{"formula": "CdBe4S3Te2", "sg": "Imm2", "xc": "DFT-PBEsol", "theoretical minimum vertical band gap [eV]": 1.205}